Simulation summary

| Compound | Symmetry | Method | Remark | ΔH$_{mix}$ relative to Ga$_3$AlPAs$_3$ (Pmm2) and Ga$_3$AlNAs$_3$ (Pmm2) [meV atom⁻¹] |
|---|---|---|---|---|
| Al$_2$Ga$_6$PNAs$_6$ | Amm2 | hybrid DFT (HSE06) | doubtful: it includes the strain energy of another functional's geometry | -2.791 |